First-principles data

P6222 NbSi2(0001) on P21 AsS2(100); r2SCAN+rVV10 (remark: this method failed a lab check: work of separation); W_sep: 2.16 J/m²
hexagonal SrP(10-10)/cubic TiNiSn(110) heterointerface; r2SCAN+rVV10 with HSE06 band edges; VBM of SrP relative to TiNiSn: -0.42 eV; CBM of SrP relative to TiNiSn: 0.13 eV
Ir(111) on a SiC(11−20) (4H type) substrate; r2SCAN+rVV10 (remark: this method failed its lab check); W_sep: 3.59 J/m²; W_ad (capped at 2γ_metal): 3.59 J/m²; contact angle: 76 deg
cubic BeSe(110)/scheelite-type SrZnF4(112) heterointerface; r2SCAN+rVV10 with HSE06 band edges; VBM of BeSe relative to SrZnF4: 4.44 eV; CBM of BeSe relative to SrZnF4: 0.12 eV
NiAl(110) on a Hf-terminated orthorhombic perovskite-type SrHfO3(101) substrate; r2SCAN+rVV10 with HSE06 band edges; barrier height Φ_Bn: 2.69 eV
ZnxMg1−xS (x = 0.9375)/GaP1−xSbx (x = 0.0625) heterostructure, coherently strained to (110)-oriented Zn0.9375Mg0.0625S; HSE06 with spin–orbit coupling (remark: this method failed a lab check: barrier for electrons); CBM of GaP0.9375Sb0.0625 relative to Zn0.9375Mg0.0625S: -0.225 eV
tetragonal Rb2HgO2(001)/cubic MgSe2(100) heterointerface; r2SCAN+rVV10 with HSE06 band edges; VBM of Rb2HgO2 relative to MgSe2: 1.55 eV; CBM of Rb2HgO2 relative to MgSe2: 2.27 eV
Cu(001) on a baryte-type BaSO4(100) substrate; r2SCAN+rVV10 with HSE06 band edges; barrier height Φ_Bn: 3.11 eV
TaN–InP(100) interface; r2SCAN with HSE06 band edges (remark: this method failed a lab check: a barrier's change between two contacts on one III–V crystal; this method failed a lab check: a barrier's change between two nitrides or other such compounds on Si or Ge); barrier height Φ_Bn: 0.30 eV; barrier height Φ_Bp: 1.03 eV
tetragonal AgAlSe2(101)/tetragonal CuInSe2(101) heterointerface, coincidence cell 4; r2SCAN+rVV10 with HSE06 band edges (remark: this method missed its lab check); VBM of AgAlSe2 relative to CuInSe2: -0.66 eV; CBM of AgAlSe2 relative to CuInSe2: 0.91 eV
VPt2–β-Ga2O3(100) interface; r2SCAN with HSE06 band edges (remark: this method failed its lab check); barrier height Φ_Bn: 0.72 eV; barrier height Φ_Bp: 3.46 eV
orthorhombic CaB2O4(101) grown on orthorhombic BiF3(010); r2SCAN+rVV10; W_sep: 0.82 J/m²; shortest film–substrate distance: 1.60 Å; interface dipole: -0.77 eV
InAs0.8125P0.1875/InAs0.125P0.875 on InAs0.8125P0.1875(110); HSE06 with spin–orbit coupling; CBM of InAs0.125P0.875 relative to InAs0.8125P0.1875: 0.182 eV; VBM of InAs0.8125P0.1875 relative to InAs0.125P0.875: 0.213 eV; theoretical band gap of InAs0.8125P0.1875: 0.484 eV; theoretical band gap of InAs0.125P0.875: 0.880 eV
Al0.625Ga0.375N/Al0.75Ga0.25N on AlN(0001); HSE06 with spin–orbit coupling (remark: this method failed a lab check: barrier for holes); VBM of Al0.625Ga0.375N relative to Al0.75Ga0.25N: 0.153 eV
largely disordered Ti3Ni on amorphous Al2O3 with 7 O/nm² between them; DFT (r2SCAN) (remark: a learned potential made the glass); separated-electrode WF: 3.546 eV
rhombohedral Ti2O3(0001)/cubic SrO(100) interface; r2SCAN+rVV10 with HSE06 band edges (remark: this method failed a lab check: a barrier's change between two metals on one substrate); barrier height Φ_Bn: 1.72 eV; barrier height Φ_Bp: 3.05 eV
P4/nmm SnO(001) on Fm-3m YN(100); r2SCAN+rVV10 with HSE06 band edges; VBM of SnO relative to YN: -0.02 eV; CBM of SnO relative to YN: -0.84 eV
orthorhombic BaTiO3(010)/trirutile Bi2MgO6(110) heterointerface; r2SCAN+rVV10 with HSE06 band edges; VBM of BaTiO3 relative to Bi2MgO6: 0.34 eV; CBM of BaTiO3 relative to Bi2MgO6: 2.79 eV
P4/mmm CoPt(100) on Cmcm La3TaO7(001); r2SCAN+rVV10 (remark: this method failed a lab check: work of separation); W_sep: 2.01 J/m²
ScH2–O-terminated diamond(100) interface; r2SCAN with HSE06 band edges (remark: this method failed its lab check); barrier height Φ_Bn: 3.80 eV; barrier height Φ_Bp: 1.49 eV
Sn(100) on a rhombohedral trifluoride-type AlF3(10−10) substrate; r2SCAN+rVV10 (remark: this method failed a lab check: a work of adhesion's change between two substrates); W_sep: 0.15 J/m²; W_ad (capped at 2γ_metal): 0.15 J/m²; contact angle: 139 deg
PtZn–GaN(000-1) interface; DFT (r2SCAN); interface energy E_int: 1.23 J/m²
PbTa/HfSiO4 interface; DFT (r2SCAN) (remark: a learned potential made the glass); separated-electrode WF: 4.105 eV; ideal work of separation with unrelaxed surfaces: 0.147 J/m²
Sr0.5Ta0.5O1.07N0.46 gate dielectric on 4H-SiC; dielectric-dependent PBE0 (remark: a learned potential made the glass); theoretical insulator band gap: 4.682 eV
L21 Co2FeAl(110) grown on monoclinic Bi2In4S9(001); r2SCAN+rVV10; shortest film–substrate distance: 2.15 Å; interface dipole: 0.22 eV
Fd-3m La2Zr2O7(110) on R-3c PrAlO3(10-14); r2SCAN+rVV10; W_sep: 0.87 J/m²; shortest film–substrate distance: 2.07 Å; interface dipole: -0.72 eV
monoclinic ZnWO4(010) grown on rhombohedral FeBO3(10-11); r2SCAN+rVV10; W_sep: 0.96 J/m²; shortest film–substrate distance: 1.86 Å; interface dipole: -0.10 eV
β-AlxIn1−xGaO3 (x = 0.75)/β-AlGaO3 heterostructure, coherently strained to (010)-oriented β-Ga2O3; a dielectric-dependent hybrid with spin–orbit coupling (remark: this method failed a lab check: barrier for holes); VBM of β-Al0.75In0.25GaO3 relative to β-AlGaO3: 0.026 eV
InxGa1−xN (x = 0.125)/GaN heterostructure, coherently strained to (0001)-oriented ZnO; HSE06 with spin–orbit coupling (remark: this method failed a lab check: barrier for holes); VBM of In0.125Ga0.875N relative to GaN: 0.056 eV
a-SiO2/largely crystalline HfO2 with a layer of PaO_x at an areal cation density of 3.6×10¹⁴/cm²; DFT (r2SCAN) (remark: a learned potential made the glass; this method failed its lab check); ΔVt: -0.233 V; Δt (thickness added to the stack): 1.673 Å; energy per cation relative to the crystalline oxide: 0.209 eV
Mg in place of Ge or Si at the interface of Si0.5Ge0.5 on Si(111), 0.65×10¹⁴ per cm²; DFT (r2SCAN) (remark: the alloy is an ordered stand-in); segregation energy from bulk Si: -0.49 eV; impurity segregation energy (interface minus bulk Si0.5Ge0.5): 0.07 eV
In0.375Ga0.625Sb/InAs0.75Sb0.25 on In0.375Ga0.625Sb(001); HSE06 with spin–orbit coupling (remark: a layer has next to no gap); CBM of InAs0.75Sb0.25 relative to In0.375Ga0.625Sb: -0.599 eV; VBM of In0.375Ga0.625Sb relative to InAs0.75Sb0.25: 0.308 eV; theoretical band gap of In0.375Ga0.625Sb: 0.252 eV; theoretical band gap of InAs0.75Sb0.25: -0.038 eV